With rev-vdW-DF2//PBE0-D3(BJ), we obtain for the gas-phase reaction Nb(CH3)3Cl2 → Nb(CH2)(CH3)Cl2 + CH4 (remark: not checked against measurements) a ΔHr(T = 298 K) of 31.9 kJ mol⁻¹.